Computed values

formula, space group, case, functional, result
Ta₂V₂CrRh, P2/m, -, PET-OMat-S (machine-learned potential), E − E(Amm2 ordering) 41.29 meV/atom
Ag₂AuIn₄, C2/m, -, r2SCAN meta-GGA, bulk modulus B 60 GPa
InTaO₄, Cmcm, biaxially strained by -2.4% in the (001) plane, HSE06 hybrid DFT, CBM effective mass 0.55 m_0
NbAu₄, I4/m, -, HSE06 hybrid DFT, density of states within about 0.2 eV of the Fermi energy 0.609 states/eV per atom
Bi₂TeO₆, Aea2, biaxially strained by +1.5% in the (001) plane, HSE06 hybrid DFT, calculated electronic band gap 2.66 eV
PdLi₈, I4/mmm, -, HSEsol, density of states within about 0.2 eV of the Fermi energy 0.314 states/eV per atom
Sn2ZrS4Te2, P-3m1, "-2.25% uniaxial strain along [11-20], other dimensions held", BEEF-vdW, density of states within about 0.2 eV of the Fermi energy 0.315 states/eV per atom
Lu4SnSiS2, I-4m2, -, SevenNet-0 (machine-learned potential), bulk modulus B 84 GPa